Calculated properties

[HSE06+D3] MgV2O2F8 (space group C2/m), -1% biaxial strain in the (001) plane: calculated smallest direct gap = 5.487 eV, energy relative to the unstrained cell = 1.063 meV/atom, mean in-plane stress, positive in tension = -0.846 GPa
[LAK] ZrSi2 (space group Cmcm): density of states within about 0.2 eV of the Fermi level = 0.229 states/eV per atom
[r²SCAN] Ni14PtFe (space group Amm2, #38), -0.75% biaxial strain parallel to (100): net magnetic moment = 0.88 μB/atom
[PBEsol] GaAl2Sc2N5 (space group R-3m, #166): formation energy = -1.33 eV/atom
[SCAN+rVV10] Fe2Zr2Ta3 (space group C2/m, #12): calculated band gap = 0.00 eV
[MS-PBEl] SnAg4 (space group C2/m, #12): formation energy = -0.04 eV/atom
[HSE06] Al2Pt4MnCr (space group P4/mmm, #123) (remark: not the ground state): net magnetic moment = 1.11 μB/atom
[r²SCAN] Al2In2P3Sb (space group R3m, #160) (remark: doubtful: the gap is so narrow that the bands may be crossed or inverted): calculated smallest direct gap = 0.120 eV
[EAM (force field)] CuPd3Pt2 (space group P4/mmm, #123), ε_[100] = +0.8%, uniaxial: energy relative to the unstrained cell = 0.466 meV/atom, uniaxial stress, positive in tension = 1.282 GPa
[SevenNet-0 (machine-learned potential)] ZnPd4Sr2Ge3 (space group P-4m2, #115): bulk modulus = 83 GPa
[r²SCAN] Mo2W3Nb3 (space group Cmm2, #35): longest distance from Nb to its first shell of neighbours = 3.334 Å
[PBEsol] URu4B (space group P6/mmm): net magnetic moment = 0.15 μB/atom